First-principles data

Task: estimate the r2SCAN+rVV10 on rev-vdW-DF2 geometries result for an ordered monolayer of the alkyne C10H18 (R-C≡CH → RCC* + ½ H2, R = octyl) on Al(111) (clean surface) (areal density 4.84 nm⁻², 1-molecule supercell) (remark: not checked against measurements; a thicker slab binds a little more weakly).
Answer: grafting energy per molecule from the vapour onto the ungrafted surface (favourable when negative) -1.06 eV

Task: estimate the DFT-HSE06 result for a Ga vacancy with added 2 H near the interface of amorphous Al2O3 on amorphous InGaZnO4 (2.2 Å into the amorphous InGaZnO4 from interface 1) (remark: one site in one model; a broken-symmetry spin state).
Answer: total spin magnetic moment (q = +4) 1 μ_B and largest Hirshfeld-projected spin on any one atom, an O atom, charge state +4 0.94 μ_B

Task: estimate the HSE06-D3(BJ)//r2SCAN+rVV10 result for the reaction SbH3(g) → SbH2* + H* (dissociative adsorption; SbH2 goes to the Ga atom and H to the As atom) at two bonded surface atoms (bare Ga and bare As) on clean (110) face of GaAs (1.35 nm² surface cell) (remark: not checked against measurements).
Answer: adsorption energy of the reactant before it reacts (negative values mean binding) -0.90 eV, reaction energy from separated reactants to product -0.62 eV and E<sub>rxn</sub> at the most stable site found (product vs. separated reactants) -1.25 eV

Task: estimate the HSE06 ΔSCF on r2SCAN+rVV10 geometries result for a Hf atom (in Cl3Hf; bonded to 3 Cl, and to 3 O of the surface) of reacted HfCl4 (split into Cl3Hf (on In and O) and Cl (on In)) on OH-terminated bixbyite In<sub>2</sub>O<sub>3</sub>(111) with a bridging OH density of 3.4 nm⁻² (areal coverage of 0.56 per square nanometer) (remark: not checked against measurements; other products may be lower; less sure for a transition metal in a compound).
Answer: E<sub>B</sub>(Hf 4f7/2) − E<sub>B</sub>(Hf 4f7/2 of Hf bonded to 4 Cl in gas-phase HfCl<sub>4</sub>) -3.18 eV

Task: estimate the DD-PBE0 on HSE06 geometries result for Ti on Hf's site next to interstitial N in monoclinic HfO2 (P21/c) (charge +2, spin 1/2, about C1 symmetry, nucleus: Hf with 7 O at 2.03 to 2.29 Å and 1 N at 2.93 Å, 2.93 Å from the atom with the most spin).
Answer: spin density integrated over the atom's Voronoi cell 0.006 electrons

Task: estimate the r2SCAN ΔSCF result for a Zn atom (neighbours O at 2.01, 2.02, 2.04, 2.15 and 2.22 Å; nearest metal Ga at 2.96 Å; 3.84 Å from the defect) at an O vacancy (charge +2; the missing O was bonded to 1 In and 2 Ga; nearest metals Ga at 1.7 Å, In at 2.3 Å, Ga at 2.9 Å, Ga at 3.0 Å and In at 3.5 Å) in amorphous mixed oxide of indium, gallium and zinc in the atomic proportions 3:2:1 (remark: not checked against measurements; a learned potential made the glass; without the cell's charged background, about 0.2 eV higher per unit of positive charge).
Answer: Zn 2p binding energy relative to the average for zinc in the defect-free film 0.14 eV

Q: What does DFT-PBEsol give for a 5-atom nickel cluster supported on the bare (10-10) surface of wurtzite ZnO (adsorbed without reacting with the surface) (remark: the same calculation in r2SCAN+rVV10 missed its lab check)?
A: The energy of the heaped or upright form relative to the flat-lying form is -0.46 eV.

Task: estimate the RPBE//rev-vdW-DF2 result for N<sub>2</sub>O* → NO* + N* on Ru(0001) already carrying 5.9 × 10¹⁴ CH<sub>3</sub>/cm² (surface cell area 1.02 nm²).
Answer: activation energy from the adsorbed reactant 0.33 eV, transition-state energy relative to the separately adsorbed products 2.33 eV, TS energy vs. gas-phase reactant 0.12 eV and transition-state energy relative to that on the clean surface, both referenced to the gas phase 0.27 eV

Task: estimate the DFT-r2SCAN result for a Zn atom (with a share of the trapped electrons; neighbours O at 1.90 and 2.11 Å; H at 1.60 Å; nearest metal Zn at 2.88 Å; 1.6 Å from the defect) at an O vacancy with one H 2.3 Å away (charge -1; as H on metal; the missing O was bonded to 1 In and 4 Zn; the metals nearest to the vacant site are Zn at 1.5 Å, Zn at 1.7 Å, Zn at 2.0 Å, Zn at 2.4 Å and In at 2.4 Å) in amorphous In-Zn oxide (In:Zn = 1:5) (remark: not checked against measurements; a learned potential made the glass; it may ionize in a larger cell; metals trap two of the electrons, and in HSE06 such forms are almost never as stable as charge +1; without the cell's charged background, about 0.2 eV higher per unit of positive charge; with the core hole its sign may differ).
Answer: Zn 1s BE shift (initial state only) vs. mean Zn BE of the defect-free film 1.50 eV and ΔE<sub>B</sub>(Zn 1s, initial state) with respect to the same site in the defect-free cell 0.47 eV

Q: What does RPBE//r2SCAN+rVV10 give for the ligand transfer F* + AlCl(CH3)2 → Cl* + AlF(CH3)2, which hands Cl to a top Zr atom (originally bonded to 5 F and 3 O; already with 1 Cl in place of as many F) on fluorinated monoclinic ZrO<sub>2</sub>(-111) surface at a F coverage of 18.0 nm⁻² (1.33 nm² surface cell) (remark: not checked against measurements; the starting surface has a lower form; the surface is metastable, as it has a lower form)?
A: The E(most strongly bound state found) − E(separated reactants) is -0.32 eV.

Task: estimate the DFT-r2SCAN result for an O atom (bonded to 3 Ga; 2.61 Å from the defect) at interstitial H (charge +1; as a hydroxyl; nearest metals Ga at 2.5 Å, Ga at 2.7 Å, Ga at 2.7 Å, In at 2.7 Å and Ga at 3.3 Å) in amorphous indium gallium oxide with an atomic In:Ga ratio of 1:2 (remark: such values missed their lab check; a learned potential made the glass).
Answer: NQCC C_Q for ¹⁷O 4.68 MHz and η<sub>Q</sub> 0.32

Task: estimate the RPBE on r2SCAN geometries result for Zn at an interstitial site (Zn<sub>i</sub>) in Pd<sub>2</sub>Si (P-62m, no. 189) (remark: not checked against measurements).
Answer: heat of solution of Zn from bulk zinc -0.09 eV

Q: What does HSE06 on r2SCAN geometries give for an In atom (bonded to 5 O; to 6 O without the defect; 2.00 Å from the defect) at an O vacancy (charge +2; the missing O was bonded to 3 In and 1 Zn; nearest metals In at 2.0 Å, Zn at 2.2 Å, In at 2.2 Å, In at 2.9 Å and Zn at 3.1 Å) in amorphous mixed oxide of indium, gallium and zinc in the atomic proportions 10:1:1 (remark: such values missed their lab check, which had only other elements; a learned potential made the glass; includes a lasting rearrangement of the glass; the sign means little, as η is near 1)?
A: The ¹¹⁵In quadrupole coupling C_Q (eQV_zz/h) is 332 MHz.

Q: What does r2SCAN+rVV10 give for a surface O atom (bonded to H and Al, and to In of the adsorbate; 0.5 Å below the adsorbate-free surface's top heavy atom) beside the adsorbed product of the step O-H* + InMe3 → O-InMe2* + CH4 on amorphous Al<sub>2</sub>O<sub>3</sub> with 7.2 OH groups/nm² (areal coverage of 0.90 per square nanometer) (remark: one small patch, and a learned potential made the glass; the surface is metastable, as it has a lower form; the product may have lower forms)?
A: The bonded O–H distance is 0.96 Å, the bonded O–Al distance is 1.90 Å and the O(surface)-In(adsorbate) bond distance is 2.18 Å.

Task: estimate the CCSD(T)//ωB97X-D3(BJ) result for the gas-phase reaction RuCl₄ + HCOOH → Ru(HCOO)Cl₃ + HCl (remark: the same calculation in ωB97M-V missed its lab check on activation energies; a ground state's spin is unsure; its basis overbinds saddles with such heavy atoms, so the barrier is probably too low).
Answer: activation enthalpy at 298 K relative to the separated reactants on the singlet surface 37.9 kJ/mol

Q: What does ωB97M-V//ωB97X-D3(BJ) give for the gas-phase abstraction Co(tmeda)Cl2 + OH → Co(CH3N(CH3)CH2CHN(CH3)CH3)Cl2 + H2O (tmeda: tetramethylethylenediamine) (remark: this method missed its lab check on transition metals' reaction enthalpies; spin-contaminated)?
A: The H(products) − H(reactants) at 298 K is -93.5 kJ/mol, the Gibbs free energy of reaction at 100 °C and 1 bar is -102.0 kJ/mol, the Gibbs free energy of reaction at 200 °C and 1 bar is -104.0 kJ/mol, the Gibbs free energy of reaction at 300 °C and 1 bar is -105.9 kJ/mol and the Gibbs free energy of reaction at 400 °C and 1 bar is -107.7 kJ/mol.

Q: What does RPBE ΔSCF on r2SCAN+rVV10 geometries give for a C atom (bonded to 2 F, and to N and Ti of the surface) of intact adsorbed CF2 on bare TiN(100) surface (areal coverage of 0.86 per square nanometer) (remark: not checked against measurements)?
A: The work-function-corrected C 1s binding energy shift vs. C with 2 bonded F neighbours in CF<sub>2</sub> vapour (Φ of the adsorbate-free surface added) is -7.37 eV.

Q: What does DFT-r2SCAN give for Ir on Ni's site in NiSi (Pnma)?
A: The q<sub>Bader</sub>(Ir) is -1.93 e, the magnetic moment on the Ir atom is 0 μ_B, the Ω<sub>rel</sub> is 5.8 Å3, the shortest Ir-Si interatomic distance is 2.34 Å and the shortest Ir-Ni interatomic distance is 2.66 Å.

Task: estimate the PBEsol ΔSCF on r2SCAN+rVV10 geometries result for a C atom (bonded to O and Mo; one of 3 alike) of intact adsorbed Mo(CO)6 on bare Pt(111) (coverage 0.94 per nm²) (remark: its lab check passed, but had no case like this; at best metastable, as a reacted form is lower).
Answer: E<sub>B</sub>(C 1s) (E<sub>F</sub> = 0, calibrated to one experimental line) 285.82 eV

Q: What does DD-r2SCAN give for a substitutional Tc impurity at the In site (Tc<sub>In</sub>) in zinc-blende InP (F-43m, no. 216) (N↑ − N↓ equivalent to 1 μB at q = +1 and 0 μB at q = 0) (remark: such barriers missed their lab check, and real ones can be far lower)?
A: The ΔE<sub>b</sub> for electron capture, q = +1 (classical, from potential energy curves along the configuration coordinate) is 1.85 eV, the Marcus activation energy for electron capture by the defect in charge state +1 is 2.16 eV, the classical barrier for hole capture at charge state 0 (configuration-coordinate diagram) is 0.40 eV and the Marcus barrier height for hole trapping at the defect with charge 0 is 0.35 eV.

Q: What does r2SCAN ΔSCF give for F on O's site next to a vacancy of O in HfSiO4 (I41/amd) (charge +3, atom: F with 2 Hf at 2.09 to 2.20 Å and 2 O at 2.40 to 2.53 Å, part of the defect) (remark: such values missed their lab check, which had only other elements)?
A: The F 1s core-level shift with respect to F_O in the +1 charge state is -2.63 eV, the F 1s BE shift due to initial-state effects, relative to the F-on-O defect at q = +1 is -2.26 eV and the final-state relaxation contribution to the F 1s BE shift (reference: F on the O sublattice at charge +1) is -0.37 eV.

Task: estimate the PW6B95-D3(BJ)//ωB97X-D3(BJ) result for the gas-phase ligand-exchange reaction Co(CH<sub>2</sub>CHCH<sub>2</sub>)(CO)<sub>3</sub> + SiCl<sub>4</sub> → CoCl(CO)<sub>3</sub> + SiCl<sub>3</sub>CH<sub>2</sub>CHCH<sub>2</sub> (remark: not checked against measurements).
Answer: singlet TS enthalpy at 298 K with respect to the isolated reactants (step 1 of 2) 155.4 kJ/mol

Task: estimate the rev-vdW-DF2//r2SCAN+rVV10 result for the ligand transfer F* + Hacac → acac* + HF, which hands acac to a top Al atom (originally bonded to 3 N and 3 F) on AlN(0001), with three F for every four top Al atoms (1.33 nm² cell) (remark: not checked against measurements; other bonds change too; the polar slab has an unscreened field; the product has a lower form).
Answer: energy of the separated products relative to the separated reactants -1.57 eV and desorption energy of the volatile product 1.61 eV

Task: estimate the HSE06-D3(BJ)//r2SCAN+rVV10 result for the reaction CH3* + H* → CH4(g) (recombinative desorption) at the two atoms of one dimer (Ge-CH3 and Ge-H) on otherwise Cl-terminated Ge(001)-(2×1) (2.56 nm² surface cell) (remark: r2SCAN+rVV10 missed its lab check on barriers).
Answer: activation energy relative to the initial point of the path 2.41 eV and E<sub>b</sub>,rev referenced to the adsorbed products 1.53 eV

Q: What does DFT-r2SCAN give for Al on Ga's site next to a vacancy of Ga in wurtzite GaN (P63mc) (charge -3, C1 symmetry, local vibrational mode: the 3rd highest of 5 found about its light atoms, in a phonon gap) (remark: its lab check passed, but had no case like this)?
A: The harmonic vibrational frequency is 464 cm⁻¹ and the harmonic LVM frequency for ¹⁵N instead of ¹⁴N at one nitrogen located 1.79 Å from the defect aluminum is 459 cm⁻¹.

Task: estimate the rev-vdW-DF2 on r2SCAN+rVV10 geometries result for one carbon atom on free-standing monolayer hexagonal BN with a four-atom pore made by removing one B and its three neighbours (remark: r2SCAN+rVV10 missed the one such barrier measured; bonds of the sheet break open; the top is no saddle, but the path's highest minimum; only between two bound sites, not for getting free; leaving the opening costs more; partly strain, at r2SCAN+rVV10's lattice constant).
Answer: energy barrier for passing through the sheet from the landing site 0.00 eV

Q: What does DFT-PBEsol give for HfO<sub>2</sub>, tetragonal, S.G. P42/nmc, cation sites 6.25% Ba and 12.5% Nb (stress-free, Hf<sub>26</sub>Nb<sub>4</sub>Ba<sub>2</sub>O<sub>64</sub> SQS supercell, one configuration) (remark: the same calculation in r2SCAN+rVV10 missed its lab check; the tetragonal cell is distorted, and is tetragonal only on average)?
A: The energy difference from the polar Pca2_1 phase, E − E(Pca2_1) is 10.3 meV per formula unit.

Task: estimate the HSE06 on r2SCAN geometries result for an O atom (bonded to 3 Ga; to 3 Ga and 1 Zn without the defect; 2.93 Å from the defect) at interstitial H (charge -1; as H on metal; nearest metals Ga at 1.5 Å, Zn at 2.3 Å, Ga at 3.1 Å, Ga at 3.2 Å and Ga at 3.2 Å) in amorphous mixed oxide of indium, gallium and zinc in the atomic proportions 1:2:1 (remark: such values missed their lab check; a learned potential made the glass; usually not the lowest form at this charge).
Answer: NQCC C_Q for ¹⁷O 5.00 MHz

Task: estimate the DFT-r2SCAN result for Hf at the Σ5 (001) twist grain boundary in fcc Cu (one solute atom per 0.64 nm²) (remark: not checked against measurements; may depend strongly on the coverage).
Answer: E(solute at its most stable site on either fracture surface) − E(solute on a substitutional site in bulk Cu) -0.16 eV

Q: What does rev-vdW-DF2 give for atomic N adsorbed on Mo(321) precovered with 12.6 NH per nm² (1.11 nm² cell) (remark: this method missed its lab check on clean surfaces)?
A: The E<sub>form</sub> using NH<sub>3</sub> gas and H<sub>2</sub> gas as references is -0.46 eV and the change in adsorbate binding energy from the clean surface (positive = weakened, negative = strengthened) is 0.39 eV.

Q: What does collision-limit rate theory on PBE0-D3(BJ)//ωB97X-D3(BJ) give for the gas-phase ligand-exchange reaction TaHF<sub>4</sub> + AlH<sub>3</sub> → TaH<sub>2</sub>F<sub>3</sub> + AlH<sub>2</sub>F (remark: not checked against measurements; no saddle was found, and the real rate may be far lower; the pair may be trapped as a complex)?
A: The upper limit to log₁₀ k at 100 °C (high-pressure limit, k in cm³ molecule⁻¹ s⁻¹) is -9.5, the upper limit to log₁₀ k at 200 °C (high-pressure limit, k in cm³ molecule⁻¹ s⁻¹) is -9.4, the upper limit to log₁₀ k at 300 °C (high-pressure limit, k in cm³ molecule⁻¹ s⁻¹) is -9.4 and the upper limit to log₁₀ k at 400 °C (high-pressure limit, k in cm³ molecule⁻¹ s⁻¹) is -9.3.

Q: What does PBEsol on rescaled r2SCAN geometries give for a chlorine interstitial defect in PtAl₂ (Fm3̄m, #225) (Cl on the Pt site with the host atom pushed off it, p(HCl) = p(H₂) = 1 bar, assuming no compound formation) (remark: not checked against measurements; the lowest interstitial has a host atom off its site, which may take a high barrier to reach; in the undisturbed crystal it would dissolve less, bind to vacancies much more strongly and perhaps move faster)?
A: The log₁₀ c<sub>eq</sub> (dissolved Cl atoms per host atom, T = 100 °C) is -20.2, the log₁₀ c<sub>eq</sub> (dissolved Cl atoms per host atom, T = 400 °C) is -12.9 and the log₁₀ c<sub>eq</sub> (dissolved Cl atoms per host atom, T = 800 °C) is -9.4.